Computed values

Task: estimate the HSE06 result for an O vacancy with 2 La in place of 2 Hf beside it near the interface of amorphous HfO2 on amorphous SiO2 (2.7 Å into the amorphous HfO2 from interface 1) (remark: one site in one model; includes a wider rearrangement of the stack; involves a charge at which the stack's own anions bond to each other; this method missed its lab check).
Answer: thermodynamic transition level ε(+2/0) relative to the valence band maximum of amorphous HfO2 1.29 eV

Q: What does HISS give for oxygen vacancy near the a-HfO2/a-Al2O3 interface (distance to interface 1 = 3.0 Å, in a-HfO2, Hf coordination number 3) (remark: one site in one model; a metastable level in HSE06; not converged with the cell's size; a lower structure may be missing; the same calculation in HSE06 missed its lab check)?
A: The thermodynamic transition level ε(+2/+1) relative to the valence band maximum of amorphous HfO2 is 4.81 eV.